When the (010) face of TiVO$_{4}$ (Cmmm, orthorhombic) (film thickness 13.2 Å) is calculated with DFT-LDA, the D(E) averaged from about 0.2 eV below to about 0.2 eV above E$_{F}$ is 0.424 states/eV per atom, the near-E$_{F}$ spin polarization is 97.22 % and the largest atomic spin magnetic moment is 1.027 μ_B. We ran GGA-PBE on the (100) face of LaPd$_{2}$Al$_{2}$ (P4/nmm, tetragonal) (film thickness 8.8 Å) and found that its D(E) averaged from about 0.2 eV below to about 0.2 eV above E$_{F}$ is 0.713 states/eV per atom. When the (001) face of TiCoSi (Pnma, orthorhombic) (film thickness 10.2 Å) is calculated with GGA-PBEsol, the D(E) averaged from about 0.2 eV below to about 0.2 eV above E$_{F}$ is 1.054 states/eV per atom. When Ni$_{3}$Sn (Pmmn, orthorhombic) is calculated with DFT-LDA (remark: doubtful), the D(E) averaged from about 0.2 eV below to about 0.2 eV above E$_{F}$ is 0.616 states/eV per atom.